Simulation summary

1. the aqueous cleavage of the Si-O bond of SiF3-OPO(OH)2 (a cluster model of phosphosilicate glass) by water, 3 further explicit waters, in pure water, associative path: PBE0-D3(BJ)/SMD//B3LYP-D4 (remark: this method missed its lab check; the change with temperature is unreliable) per-bond log10 TST rate (rate in s⁻¹) in water alone at T = 80 °C 9.1, per-bond log10 TST rate (rate in s⁻¹) in water alone at T = 160 °C 9.8
2. aqueous cleavage of the Si-O bond of Si(CH3)2-O in the ring Si(CH3)2O(SiH2O) (a cluster model of a low-k organosilicate) by water, in neat water with 3 additional explicit waters, associative route: DLPNO-CCSD(T)/CBS//B3LYP-D4 plus ωB97M-V/SMD solvation (remark: this method missed its lab check; the change with temperature is unreliable) per-bond log10 TST rate (rate in s⁻¹) in water alone at T = 80 °C 2.7, per-bond log10 TST rate (rate in s⁻¹) in water alone at T = 160 °C 3.1